DFT results

scalar-relativistic MP2 run on two-atom system of uncharged N and Te in free space, lowest potential curve found, separated-atom asymptote set to zero (remark: not checked against measurements) finished: interaction energy (1 Å apart) = 66.23 eV, interaction energy (1.1 Å apart) = 39.81 eV, interaction energy (1.2 Å apart) = 22.50 eV, interaction energy (1.3 Å apart) = 11.51 eV, interaction energy (1.4 Å apart) = 4.788 eV, interaction energy (1.5 Å apart) = 1.174 eV
scalar-relativistic CCSD(T) run on two-atom system of uncharged P and Se in free space, lowest potential curve found, separated-atom asymptote set to zero (remark: not checked against measurements) finished: interaction energy (0.45 Å apart) = 1379.0 eV, interaction energy (0.5 Å apart) = 1037.8 eV, interaction energy (0.6 Å apart) = 580.0 eV, interaction energy (0.7 Å apart) = 336.5 eV, interaction energy (0.8 Å apart) = 208.6 eV, interaction energy (0.9 Å apart) = 135.8 eV
scalar-relativistic r2SCAN run on two-atom system of uncharged Ar and Pt in free space, lowest potential curve found, separated-atom asymptote set to zero (remark: not checked against measurements; lacks spin-orbit coupling, which matters here) finished: interaction energy (1 Å apart) = 141.5 eV, interaction energy (1.1 Å apart) = 89.24 eV, interaction energy (1.2 Å apart) = 56.84 eV, interaction energy (1.3 Å apart) = 36.14 eV, interaction energy (1.4 Å apart) = 22.70 eV, interaction energy (1.5 Å apart) = 13.97 eV
scalar-relativistic r2SCAN run on two-atom system of uncharged Mg and I in free space, lowest potential curve found, separated-atom asymptote set to zero (remark: not checked against measurements) finished: interaction energy (1.8 Å apart) = 4.064 eV, interaction energy (2 Å apart) = 0.197 eV, interaction energy (2.2 Å apart) = -1.634 eV, interaction energy (2.4 Å apart) = -2.366 eV
scalar-relativistic PBE0 run on an isolated pair of neutral In and Te atoms, lowest electronic state found, relative to the separate atoms (remark: not checked against measurements) finished: interaction energy (0.35 Å apart) = 9375.8 eV, interaction energy (0.4 Å apart) = 6536.8 eV, interaction energy (0.45 Å apart) = 4751.3 eV, interaction energy (0.5 Å apart) = 3530.7 eV, interaction energy (0.6 Å apart) = 2003.5 eV, interaction energy (0.7 Å apart) = 1168.4 eV
scalar-relativistic Hartree-Fock run on two-atom system of uncharged Tc and Lu in free space, lowest potential curve found, separated-atom asymptote set to zero (remark: not checked against measurements) finished: interaction energy (0.8 Å apart) = 593.9 eV, interaction energy (0.9 Å apart) = 351.8 eV, interaction energy (1 Å apart) = 211.4 eV, interaction energy (1.1 Å apart) = 129.5 eV, interaction energy (1.2 Å apart) = 80.71 eV, interaction energy (1.3 Å apart) = 50.90 eV
scalar-relativistic CCSD(T) run on an isolated pair of neutral Ca and Cd atoms, lowest electronic state found, relative to the separate atoms (remark: not checked against measurements) finished: interaction energy (0.7 Å apart) = 569.6 eV, interaction energy (0.8 Å apart) = 341.0 eV, interaction energy (0.9 Å apart) = 214.6 eV, interaction energy (1 Å apart) = 140.9 eV, interaction energy (1.1 Å apart) = 95.10 eV, interaction energy (1.2 Å apart) = 65.33 eV
scalar-relativistic LDA run on two-atom system of uncharged Zn and I in free space, lowest potential curve found, separated-atom asymptote set to zero (remark: not checked against measurements) finished: interaction energy (1.3 Å apart) = 42.83 eV, interaction energy (1.4 Å apart) = 27.52 eV, interaction energy (1.5 Å apart) = 17.41 eV, interaction energy (1.6 Å apart) = 10.66 eV, interaction energy (1.8 Å apart) = 3.129 eV, interaction energy (2 Å apart) = -0.141 eV
scalar-relativistic ωB97M-V run on an isolated pair of neutral Sn and Bi atoms, lowest electronic state found, relative to the separate atoms (remark: not checked against measurements) finished: interaction energy (0.9 Å apart) = 579.1 eV, interaction energy (1 Å apart) = 367.7 eV, interaction energy (1.1 Å apart) = 234.8 eV
scalar-relativistic ωB97M-V run on an isolated pair of neutral Si and Ge atoms, lowest electronic state found, relative to the separate atoms (remark: not checked against measurements) finished: interaction energy (0.5 Å apart) = 889.2 eV, interaction energy (0.6 Å apart) = 510.4 eV, interaction energy (0.7 Å apart) = 290.0 eV, interaction energy (0.8 Å apart) = 170.5 eV, interaction energy (0.9 Å apart) = 105.0 eV, interaction energy (1 Å apart) = 67.23 eV
scalar-relativistic r2SCAN run on two-atom system of uncharged Be and Ar in free space, lowest potential curve found, separated-atom asymptote set to zero (remark: not checked against measurements) finished: interaction energy (0.3 Å apart) = 808.3 eV, interaction energy (0.35 Å apart) = 567.4 eV, interaction energy (0.4 Å apart) = 408.6 eV, interaction energy (0.45 Å apart) = 302.4 eV, interaction energy (0.5 Å apart) = 230.3 eV, interaction energy (0.6 Å apart) = 145.2 eV
scalar-relativistic ωB97M-V run on two-atom system of uncharged Al and Ti in free space, lowest potential curve found, separated-atom asymptote set to zero (remark: not checked against measurements) finished: interaction energy (1 Å apart) = 71.18 eV, interaction energy (1.1 Å apart) = 45.83 eV, interaction energy (1.2 Å apart) = 29.43 eV, interaction energy (1.3 Å apart) = 19.26 eV, interaction energy (1.4 Å apart) = 12.74 eV, interaction energy (1.5 Å apart) = 8.556 eV
scalar-relativistic PBE0 run on two-atom system of uncharged H and Cu in free space, lowest potential curve found, separated-atom asymptote set to zero (remark: not checked against measurements) finished: interaction energy (0.25 Å apart) = 398.3 eV, interaction energy (0.3 Å apart) = 255.0 eV, interaction energy (0.35 Å apart) = 168.5 eV, interaction energy (0.4 Å apart) = 114.5 eV, interaction energy (0.45 Å apart) = 79.89 eV, interaction energy (0.5 Å apart) = 56.91 eV
scalar-relativistic PBE0 run on two-atom system of uncharged H and Cd in free space, lowest potential curve found, separated-atom asymptote set to zero (remark: not checked against measurements) finished: interaction energy (0.25 Å apart) = 633.2 eV, interaction energy (0.3 Å apart) = 431.7 eV, interaction energy (0.35 Å apart) = 300.5 eV, interaction energy (0.4 Å apart) = 212.2 eV, interaction energy (0.45 Å apart) = 152.1 eV, interaction energy (0.5 Å apart) = 110.9 eV
scalar-relativistic PBE0 run on an isolated pair of neutral Ru and In atoms, lowest electronic state found, relative to the separate atoms (remark: not checked against measurements) finished: interaction energy (0.8 Å apart) = 592.2 eV, interaction energy (0.9 Å apart) = 363.6 eV, interaction energy (1 Å apart) = 233.0 eV, interaction energy (1.1 Å apart) = 152.2 eV, interaction energy (1.2 Å apart) = 99.87 eV, interaction energy (1.3 Å apart) = 65.49 eV
scalar-relativistic PBE0 run on an isolated pair of neutral O and Sn atoms, lowest electronic state found, relative to the separate atoms (remark: not checked against measurements) finished: interaction energy (0.5 Å apart) = 817.8 eV, interaction energy (0.6 Å apart) = 456.5 eV, interaction energy (0.7 Å apart) = 267.0 eV, interaction energy (0.8 Å apart) = 162.5 eV, interaction energy (0.9 Å apart) = 101.8 eV, interaction energy (1 Å apart) = 64.08 eV
scalar-relativistic Hartree-Fock run on two-atom system of uncharged I and Hf in free space, lowest potential curve found, separated-atom asymptote set to zero (remark: not checked against measurements) finished: interaction energy (0.4 Å apart) = 8298.3 eV, interaction energy (0.45 Å apart) = 5716.5 eV, interaction energy (0.5 Å apart) = 4068.2 eV, interaction energy (0.6 Å apart) = 2216.8 eV, interaction energy (0.7 Å apart) = 1270.2 eV, interaction energy (0.8 Å apart) = 753.9 eV
scalar-relativistic ωB97M-V run on two-atom system of uncharged Al and Sr in free space, lowest potential curve found, separated-atom asymptote set to zero (remark: not checked against measurements) finished: interaction energy (0.5 Å apart) = 1029.5 eV, interaction energy (0.6 Å apart) = 583.3 eV, interaction energy (0.7 Å apart) = 350.1 eV, interaction energy (0.8 Å apart) = 226.6 eV, interaction energy (0.9 Å apart) = 155.0 eV, interaction energy (1 Å apart) = 108.9 eV
scalar-relativistic CCSD(T) run on two-atom system of uncharged V and Hg in free space, lowest potential curve found, separated-atom asymptote set to zero (remark: not checked against measurements) finished: interaction energy (1.6 Å apart) = 15.91 eV, interaction energy (1.8 Å apart) = 7.433 eV, interaction energy (2 Å apart) = 3.410 eV, interaction energy (2.2 Å apart) = 1.519 eV, interaction energy (2.4 Å apart) = 0.610 eV, interaction energy (2.6 Å apart) = 0.257 eV
scalar-relativistic LDA run on two-atom system of uncharged Cs and Ta in free space, lowest potential curve found, separated-atom asymptote set to zero (remark: not checked against measurements) finished: interaction energy (0.9 Å apart) = 484.9 eV, interaction energy (1 Å apart) = 310.8 eV, interaction energy (1.1 Å apart) = 202.7 eV
scalar-relativistic LDA run on two-atom system of uncharged I and Pt in free space, lowest potential curve found, separated-atom asymptote set to zero (remark: not checked against measurements) finished: interaction energy (0.9 Å apart) = 522.9 eV, interaction energy (1 Å apart) = 329.8 eV, interaction energy (1.1 Å apart) = 208.8 eV
scalar-relativistic ωB97M-V run on two-atom system of uncharged Mg and Hg in free space, lowest potential curve found, separated-atom asymptote set to zero (remark: not checked against measurements) finished: interaction energy (0.25 Å apart) = 9083.5 eV, interaction energy (0.3 Å apart) = 5829.3 eV, interaction energy (0.35 Å apart) = 3933.5 eV, interaction energy (0.4 Å apart) = 2753.9 eV, interaction energy (0.45 Å apart) = 1972.7 eV, interaction energy (0.5 Å apart) = 1437.0 eV
scalar-relativistic MP2 run on an isolated pair of neutral Na and Sr atoms, lowest electronic state found, relative to the separate atoms (remark: not checked against measurements) finished: interaction energy (2.2 Å apart) = 2.885 eV, interaction energy (2.4 Å apart) = 1.931 eV, interaction energy (2.6 Å apart) = 1.245 eV, interaction energy (2.8 Å apart) = 0.759 eV, interaction energy (3 Å apart) = 0.431 eV, interaction energy (3.25 Å apart) = 0.186 eV
scalar-relativistic PBE0 run on two-atom system of uncharged Li and Cl in free space, lowest potential curve found, separated-atom asymptote set to zero (remark: not checked against measurements) finished: interaction energy (0.05 Å apart) = 10454.7 eV, interaction energy (0.07 Å apart) = 6681.1 eV, interaction energy (0.1 Å apart) = 3984.4 eV, interaction energy (0.125 Å apart) = 2809.9 eV, interaction energy (0.15 Å apart) = 2084.8 eV, interaction energy (0.2 Å apart) = 1278.7 eV